Computed values

the first transition state in the aqueous cleavage of the Si-H bond of Si(SiH3)F2-H (a cluster model of silicon) by F⁻ with NH4⁺, 3 further explicit waters, etchant at 1 mol/L, its parts already together, associative path; at this point: Si-F forms and Si-O forms by B3LYP-D4/C-PCM => Si-H distance (bond to the leaving group) 1.487 Å, magnitude of the imaginary frequency 122 cm-1
the gas-phase ligand exchange SiH3OCH3 + BH3 → SiH4 + BH2OCH3 by ωB97X-D3(BJ) => Si-H distance (new bond in the first product) 1.48 Å, Si-H Mayer bond order (new bond in the first product) 0.96, Hirshfeld charge on the Si in the first product 0.29 e, B-O distance (new bond in the second product) 1.34 Å, B-O Mayer bond order (new bond in the second product) 1.38, Hirshfeld charge on the B in the second product 0.19 e
intermediate in the aqueous oxidation of the Si-H bond of Si(SiH3)F2-H (a cluster model of silicon) by ClO⁻, 3 further explicit waters, etchant at 1 mol/L, multistep oxidation; at this point: adduct by B3LYP-D4/C-PCM => Si-H distance (bond to the leaving group) 1.481 Å, Si-O distance (new bond) 1.821 Å, angle between the new bond and the bond to the leaving group 92 degrees
second transition state in the aqueous cleavage of the Si-H bond of Si(OH)3-H by water (helped by NH3), 3 further explicit waters, etchant at 1 mol/L, associative path; at this point: Si-H breaks by B3LYP-D4/C-PCM => Si-H distance (bond to the leaving group) 2.238 Å, magnitude of the imaginary frequency 320 cm-1
the reactant complex of the gas-phase oxidative addition MoHCp(CO)2 + SiH2Cl2 → MoH2(SiHCl2)Cp(CO)2, singlet by ωB97X-D3(BJ) => Si-H distance (bond that the reaction breaks) 1.47 Å, Si-H Mayer bond order (bond that the reaction breaks) 0.94, Mo-Si distance (bond that the reaction forms) 3.21 Å, Mo-Si Mayer bond order (bond that the reaction forms) 0.16, Mo-H distance (bond that the reaction forms) 3.45 Å, Mo-H Mayer bond order (bond that the reaction forms) 0.00
first transition state in the aqueous oxidation of the Si-H bond of SiH(OH)2-H by HO2⁻, 3 further explicit waters, etchant at 1 mol/L, multistep oxidation; at this point: Si-O forms by B3LYP-D4/C-PCM => Si-H distance (bond to the leaving group) 1.485 Å, magnitude of the imaginary frequency 122 cm-1, Si-O distance (forming bond) 2.292 Å, angle between the forming bond and the bond to the leaving group 75 degrees